1. Na2AgCl3 [Immm]: GGA-PBEsol bulk elastic modulus 34 GPa
2. L12 Ni3Ge [Pm-3m], Pb atom occupying a Ge lattice site, 1 of 8 replaced: r²SCAN density of electronic states g(E) within roughly 0.4 eV on either side of the Fermi level 0.674 states/eV per atom
3. CoSnPb [P4/mbm]: PBEsol+DMFT largest paramagnetic-state d-shell local moment at long times 0.303 μB, maximum short-time (τ = 0) d-shell moment 1.431 μB, quasiparticle mass enhancement 1.501
4. Ag2ZnSnS2Te2 [Fmm2], Sb atom occupying a Sn lattice site, 1 of 4 replaced: HSE calculated largest energy gap near the Fermi level 0.307 eV, calculated gap between the highest occupied and lowest unoccupied levels 0.000 eV
5. Zr4PtCu, film, in (100) orientation,, t ≈ 10 Å, outermost Zr atoms replaced with Hf: GGA-PBEsol density of electronic states g(E) within roughly 0.2 eV on either side of the Fermi level 1.091 states/eV per atom
6. Y3AgGa12 [P4/mmm], neutral Ag on the Y site (site 2 of 2), cell size N_atoms = 32: r²SCAN density of electronic states g(E) within roughly 0.4 eV on either side of the Fermi level 0.346 states/eV per atom
7. Pt5Pd2Zn [C2/m], neutral vacancy on the Zn sublattice, cell size N_atoms = 32: r2SCAN+SOC density of electronic states g(E) within roughly 0.4 eV on either side of the Fermi level 0.989 states/eV per atom
8. HfIrAl5 [P4/mmm], neutral Hf on the Ir site, cell size N_atoms = 56: r2SCAN-L density of electronic states g(E) within roughly 0.4 eV on either side of the Fermi level 0.368 states/eV per atom
9. Sr2AgBi [Fm-3m], neutral vacancy on the Sr sublattice, 32-atom supercell, referenced to the pure elements: r2SCAN+SOC (remark: doubtful: it includes the strain energy of another functional's geometry) defect formation energy 2.01 eV
10. CsRb3Cd2Sn2 [Pm], neutral vacancy on the Sn sublattice (8-fold site), cell size N_atoms = 32: B1WC largest on-site spin moment 0.000 μB
11. Sr2PdPt3Sb4 [P-4m2]: r²SCAN unit-cell parameter a 4.708 Å, cell length c 10.56 Å
12. Ti3Mo13 [Amm2], neutral Mo on the Ti site (next to 11 Mo and 3 Ti), cell size N_atoms = 32: HSE12s density of electronic states g(E) within roughly 0.4 eV on either side of the Fermi level 0.504 states/eV per atom
13. Zr2ZnAl(100) [I4/mmm], film 10.7 angstroms in thickness: TASK density of electronic states g(E) within roughly 0.2 eV on either side of the Fermi level 0.820 states/eV per atom
14. BaCaTa2O6 [P4/mmm], neutral F interstitial, 30-atom supercell, referenced to the pure elements: r²SCAN defect formation energy -2.20 eV
15. CoCuAl2 [Cmme]: EAM (force field) (remark: doubtful: it relaxed to a cell whose proportions differ from the given one's by over 8%) shear modulus (VRH average) 34.83 GPa, VRH-averaged elastic modulus E 92.90 GPa, ν_VRH 0.334, longitudinal sound velocity vl (polycrystalline) 5.196 km/s, aggregate shear-wave velocity VS 2.597 km/s, θD from elastic constants 358.3 K
16. Zr3Pt4Si4 [Immm], neutral interstitial Pt, 33-atom supercell, referenced to the pure elements: r²SCAN defect formation energy 2.42 eV
17. Y8PtSe3S4 [R-3m], neutral B interstitial, cell size N_atoms = 32: r2SCAN+SOC density of electronic states g(E) within roughly 0.4 eV on either side of the Fermi level 0.418 states/eV per atom
18. Au4Ag7 [P-6m2], neutral vacancy on the Au sublattice (11-fold site), 33-atom simulation cell, Au-rich chemical potentials: GGA-PBEsol (remark: doubtful) defect formation energy 0.73 eV
19. Zn3MoN4 [Pmn21], S atom occupying a N lattice site (site 2 of 3), 1 of 16 replaced: LDA+U total magnetization of the cell 0.999 μB, largest on-site spin moment 0.557 μB
20. VRuCoPt [Pmmm], neutral Ru-on-V antisite, 32-atom cell: BEEF-vdW density of electronic states g(E) within roughly 0.4 eV on either side of the Fermi level 1.005 states/eV per atom
21. Fe2Ge, film, in (110) orientation,, thickness: approx. 11 Å: BEEF-vdW calculated band gap Eg 0.00 eV
22. half-Heusler MgNiSb, Cd atom occupying a Mg lattice site, 12.5% Cd substitution: PBEsol+DMFT largest paramagnetic-state d-shell local moment at long times 0.055 μB, maximum short-time (τ = 0) d-shell moment 0.907 μB
23. Au3In3BiSb2(11-20) [P3m1], film 9.3 angstroms in thickness: r²SCAN (remark: doubtful: it includes the strain energy of another functional's geometry) surface energy 0.41 J/m^2
24. Rh3Zn2Sb [P-3m1]: GGA-PBEsol lowest optical-branch frequency at the BZ center (negative for an imaginary mode) 110.3 1/cm